Calculated properties

Crystal; System; Method; Remark; Threshold defect concentration (10% decrease in lattice thermal conductivity κ_lat, 300 K) [cm^-3]; Threshold defect concentration (50% decrease in lattice thermal conductivity κ_lat, 300 K) [cm^-3]
4H-SiC; Li dopant on a Si site, 4H polytype, quasi-cubic (k) Si site, charge -3, no free-carrier scattering, averaged over directions; r²SCAN + T-matrix and Boltzmann transport; "this method missed its lab check on dopants that give free carriers; the defect's scattering is probably a little low"; 1.5e+19; 2.4e+20